Computed values

| compound | system | method | carbon-13 contact hyperfine coupling [MHz] | dipolar ¹³C hyperfine coupling constant T (A∥ = a_iso + 2T) [MHz] | ∫(ρ↑ − ρ↓) dV over the atom's Voronoi cell [electrons] | net s-electron spin within the atom's projector augmented-wave sphere [electrons] | p-orbital spin population in the atom's PAW sphere [electrons] |
|---|---|---|---|---|---|---|---|
| 4H-carborundum | F–vacancy defect pair (FC–VSi), 4H polytype, charge -2, spin 1/2, on the hexagonal site of Si and the quasi-cubic site of C, about C1 symmetry, nucleus: C with 3 Si at 1.79 to 1.80 Å, 3.38 Å from the atom with the most spin | hybrid DFT (HSE06) | 21.7 | 4.73 | 0.050 | 0.004 | 0.026 |